Simulation summary

Formula; Symmetry; Theory; Mean Bader effective charge QB of Sr [e]; Mean Bader effective charge QB of Ca [e]; Mean Bader effective charge QB of Pb [e]
SrCaPb; Pnma; DFT (r2SCAN); 1.31; 1.29; -2.61